SbBSe in R-3m, #166 / rev-vdW-DF2 (remark: doubtful: it includes the strain energy of another functional's geometry) / formation energy from the elements: 0.5 eV/atom
PdSiS4 in P2/m / optPBE-vdW (remark: doubtful: it includes the strain energy of another functional's geometry) / formation energy from the elements: -0.5 eV/atom
Hf4TiN4 in I4/m / BLYP (remark: doubtful: it includes the strain energy of another functional's geometry) / formation energy from the elements: -1.7 eV/atom
intermetallic Zr4Ti3Mn5V4 in I4mm, #107 / GGA-PBEsol / formation energy from the elements: 0.0 eV/atom
intermetallic MgZrPd2 in Cmmm, #65 / r²SCAN / formation energy from the elements: -0.7 eV/atom
BiSbSTe2 in Imm2, #44 / r²SCAN / formation energy from the elements: 0.0 eV/atom
Ca2Al3Ga5 in P2 / r²SCAN+SOC / formation energy from the elements: -0.3 eV/atom
intermetallic ZrCrW in P-4m2, #115 / PET-OMat-S (machine-learned potential) / formation energy from the elements: -0.1 eV/atom
CaRh5 in P6/mmm / PET-OMat-S (machine-learned potential) / formation energy from the elements: -0.1 eV/atom
intermetallic NbMo in C2/m, #12 / r²SCAN+SOC / formation energy from the elements: -0.1 eV/atom
Pb3Hg3S2Se4 in P-3m1, #164 / PET-OMat-S (machine-learned potential) / formation energy from the elements: -0.3 eV/atom
zinc hafnium oxide ZnHfO3 in R-3c, #167 / HSE / formation energy from the elements: -2.8 eV/atom
manganese boride MnB in I4_1/amd, #141 / GGA-PBEsol / formation energy from the elements: -0.5 eV/atom [measured: MnB (orthorhombic, Pnma): formation enthalpy -75.3 kJ/mol (298.15 K)]
ruthenium nickel germanide RuNi7Ge4 in P-3m1, #164 / r²SCAN / formation energy from the elements: -0.2 eV/atom
Li2AlGaTe4 in Pc / PET-OMat-S (machine-learned potential) / formation energy from the elements: -0.7 eV/atom
K3SiF7 in P4/mbm, #127 / LDA (remark: doubtful: it includes the strain energy of another functional's geometry) / formation energy from the elements: -3.3 eV/atom